1. alpha-quartz SiO2 (space group P3221), Zr on Si's site next to interstitial O, charge -2, atom: Si with 5 O at 1.68 to 1.78 Å, 1.7 Å from the defect: HSE06 ΔSCF on r²SCAN geometries (remark: such values missed their lab check; the frozen core may make Si's shifts 10 to 20% too large) Si 2p core-electron binding energy shift (ΔCEBE) relative to the pristine lattice -2.22 eV
2. B2 Mg0.5Hg0.5, r2SCAN-optimized geometry: r²SCAN + Boltzmann transport with a constant mean free path (remark: not checked against measurements) transverse Lorentz-force magnetoresistance Δρ/ρ (mean over three axes, B × MFP = 100 T nm) 1.5 %, transverse Lorentz-force magnetoresistance Δρ/ρ (mean over three axes, B × MFP = 1000 T nm) 34 %, three-axis-averaged longitudinal orbital magnetoresistance at Bλ = 100 T·nm 0.81 %, three-axis-averaged longitudinal orbital magnetoresistance at Bλ = 1000 T·nm 20 %